At the r2SCAN level, Rh2PdAuNi4Ge4 (No. 107) (biaxial ε∥ = +0.8%, (001) plane) shows an atomic volume of 13.6 Å^3/atom.

According to rVV10, ordered In0.5Al0.5O (No. 8) has an atomic volume of 17.6 Å^3/atom.

At the PBEsol level, Zn2Si2PAs3 (C2) (+2% biaxial strain in the (001) plane) shows an atomic volume of 21.1 Å^3/atom.

At the r2SCAN level, ordered SrCo3Al0.5Ga1.5 (No. 187) shows an atomic volume of 16.3 Å^3/atom.